According to r2SCAN+U, BaNi2F6 in #83 has an energy of formation of -2.92 eV/atom.
At the r2SCAN meta-GGA level, Y3MnNi8 in #160 shows a density of 7.63 g/cm³, an energy above competing phases of 14 meV/atom, a cohesive energy of 4.73 eV/atom and a states at Fermi level of 0.58 per eV per atom.
According to DD-r2SCANH, Fe2VAl in #225 has an excess of the least direct gap over the band gap by DD-r2SCANH of 0.31 eV.
According to phonons at Γ and the response to a field (r2SCAN+rVV10), ordered Mg0.125Cd0.875Te2 in #2 has a static permittivity, as AMSET was given it of 20.0 and a polar phonon's effective energy of 15 meV.